Task: estimate the DFT-r2SCAN result for the neutral Ag vacancy (V_{Ag}) in BaAg5In (space group Pnma) (Wyckoff 4c, x = 0.43, y = 0.25, z = 0.6, silver-rich).
Answer: E_form 0.42 eV

Task: estimate the DFT-r2SCAN result for the neutral Y vacancy (V_{Y}) in rock-salt YS (space group Fm-3m) (Y-rich regime).
Answer: E_form 1.05 eV

Q: What does DFT-r2SCAN give for the neutral Mg vacancy (V_{Mg}) in Ba3MgSi2O8 (space group P-3) (Mg-rich growth, Wyckoff site 1b at x = 0, y = 0, z = 0.5)?
A: The E_form is 8.14 eV.

Task: estimate the DFT-r2SCAN result for a neutral S vacancy in Co2Ta9S6 (space group P-62m) (site 3f at 0.7 0 0, S-rich).
Answer: E_form 3.11 eV

Task: estimate the r2SCAN+U result for the neutral Si vacancy (V_{Si}) in Ba2CoSi2O7 (space group P-42_1m) (Si-rich regime).
Answer: E_form 11.72 eV

Q: What does DFT-r2SCAN give for the neutral O vacancy (V_{O}) in ZrNb3O6 (space group R-3) (Wyckoff position 18f (0.02, 0.2, 0.67), in the O-rich limit)?
A: The E_form is 6.21 eV.

Q: What does DFT-r2SCAN give for the neutral F vacancy (V_{F}) in Y(SeO3)F (space group P2_1/m) (F-rich regime)?
A: The E_form is 6.83 eV.

Q: What does DFT-r2SCAN give for the neutral Pd vacancy (V_{Pd}) in SrMgPd (space group Pnma) (Pd-rich regime)?
A: The E_form is 1.75 eV.

Q: What does DFT-r2SCAN give for the neutral Zr vacancy (V_{Zr}) in HfZr3O8 (space group P1) (1a position, fractional coordinates 0.53, 0.5, 0.06, zirconium-rich environment)?
A: The E_form is 15.49 eV.

Q: What does r2SCAN+rVV10 give for the neutral Zn vacancy (V_{Zn}) in CdZn3Te4 (space group P-43m) (Zn-rich regime)?
A: The E_form is 2.54 eV.

Task: estimate the DFT-r2SCAN result for the neutral C vacancy (V_{C}) in Ho2ReC2 (space group Pnma) (Wyckoff 4c, x = 0.32, y = 0.25, z = 0.05, carbon-rich).
Answer: E_form 1.61 eV

Q: What does r2SCAN+U give for the neutral F vacancy (V_{F}) in rutile NiF2 (F-rich regime)?
A: The E_form is 5.71 eV.